First-principles data

formula; symmetry; case; functional; length of the most stretched Zr–B bond at 27.5% tensile strain [Å]; length of the most stretched Zr–B bond at 30% tensile strain [Å]; length of the most stretched Zr–B bond at 32.5% tensile strain [Å]; length of the most stretched Zr–B bond at 35% tensile strain [Å]; length of the most stretched Zr–B bond at 37.5% tensile strain [Å]
zirconium diboride; P6/mmm; AlB2-type structure, in tension along [0001], other stresses relaxed; DFT (r2SCAN); 2.874; 2.908; 2.941; 2.975; 3.009